First-principles data

* NbMo7 (P4/mmm), +3.6% shear strain between [100] and [001]: DFT (r2SCAN) calculated band gap E$_g$ 0.00 eV
* Co$_4$Au$_5$In (P4/mmm): LDA (VWN) magnetic moment 0.65 μB/atom
* YSbS (Pmmn), at the lattice parameters of YAsS: TASK calculated band gap E$_g$ 0.00 eV
* MnPd6In (I4mm): MACE-MPA-0 (machine-learned potential) volume 15.9 Å³ per atom